r²SCAN on r²SCAN+rVV10 geometries gives a Br atom (bonded to 2 Hf of the surface) of reacted Br2 (split into Br (on Hf) and Br (on O)) on clean m-HfO2(-111) (at a coverage of 0.76/nm²) (remark: other products may be lower) a Bader charge of Br (ground state) of -0.67 e, a Bader charge of Br (with the core hole, counting its charge) of 0.06 e and an adsorbate's gain of Bader electrons with the core hole (which overstates the charge transfer) of 0.25.